Simulation summary

formula & symmetry & method & shear modulus [GPa] & Young's modulus [GPa] & experiment \\
\hline
NiHg & Pm$\bar{3}$m & DFT-r2SCAN & 26 & 74 & - \\
Pd6In2B & P-62m & DFT-r2SCAN & 39 & 108 & - \\
Nd$_{3}$Ni$_{2}$CuGa$_{3}$ & P$\bar{6}$2m & DFT-PBE & 25.2 & 68 & - \\
Pd2CdAs & Cmcm & DFT-r2SCAN & 23 & 65 & - \\
MgPtGe & F$\bar{4}$3m & DFT-r2SCAN & 30 & 82 & - \\
TaNiB & Pnma & DFT-r2SCAN & 186.8 & 461 & - \\
ScMo2Sn6 & C222 & DFT-r2SCAN & 64.6 & 162 & - \\
Ir$_{10}$B & P3m1 & DFT-r2SCAN & 200 & 508 & - \\
MgNiRuGe & F-43m & DFT-r2SCAN & 64 & 171 & - \\
TiB & Cmcm & DFT-r2SCAN & 203 & 463 & TiB (Pnma): Young's modulus = 371 GPa \\
Hf2PbB & P63/mmc & DFT-r2SCAN & 78 & 190 & - \\
Sc4SnS3 & P-6m2 & DFT-PBE & 51 & 130 & - \\